amorphous In-Ga-Zn-O (In:Ga:Zn = 5:1:6), O atom (bonded to 2 In and 2 Zn; 2.88 Å from the defect) at an O vacancy with one H 2.6 Å away (charge -1; as H on metal; the missing O was bonded to 2 In and 2 Zn; the metals nearest to the vacant site are In at 1.6 Å, In at 1.9 Å, Zn at 2.6 Å, Zn at 2.7 Å and Zn at 2.9 Å) by LAK on r2SCAN geometries (remark: such values missed their lab check; a learned potential made the glass; it may ionize in a larger cell; metals trap two of the electrons, and in HSE06 such forms are almost never as stable as charge +1) -> electric quadrupole coupling constant C_Q of the O-17 nucleus 1.50 MHz